First-principles data

We ran PBE on AuAlAsI (space group R3m) (+1.6% biaxial strain in the (0001) plane) and found that its E(ε) − E(0) is 3.558 meV per atom and its mean in-plane stress (negative in compression) is 1.238 GPa.